Computed values

HSE06 run on tetragonal polymorph of ZrO₂ (P42/nmc) with germanium replacing 12.5% of the host cations, stress-free, one quasi-random Zr28Ge4O64 cell (remark: not checked against measurements; the tetragonal cell is distorted, and is tetragonal only on average) finished: computed band gap (counting any defect levels) = 5.48 eV
HSE06 on r²SCAN+rVV10 geometries run on wurtzite Al0.75Sc0.25N with Zn on 6.25% of the cation sites and compensating vacancies on 2.08% of the N sites, stress-free, one quasi-random Al33Sc12Zn3N47 cell (remark: this method missed its lab check) finished: computed band gap (counting any defect levels) = 2.75 eV
LDA run on La-doped monoclinic Hf₀.₇₅Zr₀.₂₅O₂ (P21/c) with La on 12.5% of cation sites and charge-compensating vacancies on 3.12% of O sites, stress-free, one quasi-random Hf21Zr7La4O62 cell (remark: not checked against measurements) finished: computed band gap (counting any defect levels) = 3.57 eV
HSE06 on r²SCAN+rVV10 geometries run on layered hexagonal GaN co-doped with 12.5 cat% Ca and 12.5 cat% Zr, held flat, stress-free, one quasi-random Ga36Ca6Zr6N48 cell (remark: this method missed its lab check) finished: computed band gap (counting any defect levels) = 2.31 eV
HSE06 on r²SCAN+rVV10 geometries run on antipolar o-HfO₂ (Pbca) with uncompensated V_O on 1.56% of O sites, clamped to the polar phase's (111) plane at +2% biaxial strain, in its own lowest orientation, Hf32O63 cell (remark: not checked against measurements) finished: computed band gap (counting any defect levels) = 2.59 eV
r²SCAN+rVV10 run on antipolar orthorhombic (Pbca) HfO2 with Ce on 6.25% of the cation sites, clamped to the polar phase's (001) plane at -2% biaxial strain, in its own lowest orientation, one quasi-random Hf30Ce2O64 cell (remark: not checked against measurements) finished: computed band gap (counting any defect levels) = 2.55 eV
PBEsol run on Sc,Nb co-doped antipolar orthorhombic Pbca ZrO₂ with 6.25% Sc and 6.25% Nb on the cation sites, stress-free, one quasi-random Zr28Sc2Nb2O64 cell (remark: not checked against measurements) finished: computed band gap (counting any defect levels) = 3.18 eV
PBEsol run on Mg-substituted polar orthorhombic ZrO₂ with Mg on 3.12% of cation sites and 1.56% of the O sites vacant to compensate it, (001) film at -1% biaxial strain, one quasi-random Zr31MgO63 cell (remark: not checked against measurements) finished: computed band gap (counting any defect levels) = 3.60 eV
LDA run on ZrO₂ with the monoclinic P21/c structure and 6.25% cationic substitution by Ti, clamped to the polar phase's (001) plane at 0% biaxial strain, in its own lowest orientation, one quasi-random Zr30Ti2O64 cell (remark: not checked against measurements) finished: computed band gap (counting any defect levels) = 3.11 eV
HSE06 on r²SCAN+rVV10 geometries run on Ti-doped polar orthorhombic Hf₀.₅Zr₀.₅O₂ (Pca2₁) with Ti on 6.25% of cation sites, stress-free, one quasi-random Hf15Zr15Ti2O64 cell, lowest unconstrained path found for polarization reversal in 32 formula units finished: computed band gap (at the transition state) = 4.95 eV
HSE06 on r²SCAN+rVV10 geometries run on La-substituted polar orthorhombic Hf₀.₅Zr₀.₅O₂ with La on 6.25% of cation sites and 1.56% of the O sites vacant to compensate it, (111) film at -3% biaxial strain, one quasi-random Hf15Zr15La2O63 cell, lowest unconstrained path found for polarization reversal in 32 formula units finished: computed band gap (at the transition state) = 4.66 eV
HSE06 on r²SCAN+rVV10 geometries run on zinc blende AlN with O on 12.5% of the anion sites and compensating vacancies on 4.17% of the cation sites, stress-free, Al46N42O6 cell (remark: this method missed its lab check) finished: computed band gap (counting any defect levels) = 3.49 eV